DFT results

Formula & Case & Method & Remark & Result \\
\hline
amorphous HfO$_2$ surface bearing 6.7 OH groups per nm² & reaction HfCl4 → HfCl3* + Cl* at a full inhibitor layer of butyl(dimethylamino)dimethylsilane (bound by SiMe2(nBu)(NMe2) + H* → SiC6H15* + C2H7N; 2.5 per nm²), less one molecule per cell,, 1.19 nm² supercell, gas pressure 10 Pa & transition-state theory on HSE06-D3(BJ)//r2SCAN+rVV10 & not checked against measurements; an unconfirmed saddle; one patch of a glass that a learned potential made; with estimated vibrations & log10(k/s⁻¹) from the adsorbed state at 250 °C -2.3 \\
clean TiN(100) & reaction [C6H5N]H* + AlHMe2 → [C6H5N]AlHMe* + CH4 (AlHMe2 = hydridodimethylaluminium) at a full inhibitor layer of aniline (bound by aniline → C6H6N* + ½ H2; 4.5 per nm²), 1.78 nm² supercell, gas pressure 10 Pa & transition-state theory on r2SCAN+rVV10 & not checked against measurements; from a constrained structure, not a true saddle; the top may be a constrained point on the way into the layer; with estimated vibrations & log10 of the site-normalised net rate (s⁻¹) at 150 °C, parallel reactions not considered -7.4; log10 of the site-normalised net rate (s⁻¹) at 250 °C, parallel reactions not considered -6.4; log10 of the site-normalised net rate (s⁻¹) at 350 °C, parallel reactions not considered -5.7 \\
methylated amorphous SiO2 (a model of SiOCH), with 2.8 Si-CH3 and 1.4 OH per nm² & reaction O-H* + Ru(tmm)(CO)3 → O-Ru(CO)3(tmm·H)* (Ru(tmm)(CO)3 = tricarbonyl(trimethylenemethane)ruthenium) at a full inhibitor layer of (3-aminopropyl)triethoxysilane (bound by APTES + H* → SiC7H18NO2* + C2H6O; 0.7 per nm²), 1.45 nm² cell, gas at 10 Pa & transition-state theory on r2SCAN+rVV10 & not checked against measurements; one patch of a glass that a learned potential made; the slab may have a lower form; with estimated vibrations & activation energy of the reaction from the adsorbed state, from the local Arrhenius slope at 250 °C 1.59 eV; log10 of the pre-exponential factor for the reaction from the adsorbed state in s⁻¹ at 250 °C 13.1; log10(k/s⁻¹) from the adsorbed state at 250 °C -2.2; log10 of the rate constant of the reverse reaction in s⁻¹ at 250 °C 3.4; log10 of the site-normalised forward rate (s⁻¹) at 250 °C, reverse step neglected -10.4 \\
pristine W(110) & reaction ZrCp(NMe2)3 → Zr(C5H5)(NMe2)2* + NMe2* (ZrCp(NMe2)3 = (cyclopentadienyl)tris(dimethylamido)zirconium) at a full inhibitor layer of butanethiol (bound by BuSH → C4H9S* + ½ H2; 6.1 per nm²), less one molecule per cell,, 1.48 nm² of surface per supercell & r2SCAN+rVV10 & not checked against measurements; a surface atom is drawn up, over an unknown barrier; from a constrained structure, not a true saddle; the reference layer relaxed to a lower form & ΔE$_{TS}$ (vs. separated reactants) 5.65 eV; activation barrier from the adsorbed state 6.29 eV; shift of the transition-state energy by the inhibitor, inhibited less uninhibited surface, each at its best site 8.93 eV \\